First-principles data

a-InGaZnO$_{4}$ cooled at a rate of 270 × 10¹² K/s, O atom (bonded to 1 In and 3 Zn; 3.86 Å from the defect) at an O vacancy holding one H (charge +1; as H on metal; the missing O was bonded to 1 In and 3 Zn; nearest metals Zn at 1.9 Å, Zn at 1.9 Å, Zn at 2.3 Å, In at 2.4 Å and Ga at 3.6 Å) by r²SCAN (remark: not checked against measurements; a learned potential made the glass; without the cell's charged background, about 0.2 eV higher per unit of positive charge; with the core hole its sign may differ) => initial-state O 1s binding-energy shift (relative to its element's mean in the defect-free film) -0.20 eV, initial-state O 1s binding-energy shift (relative to the same atom without the defect) 0.13 eV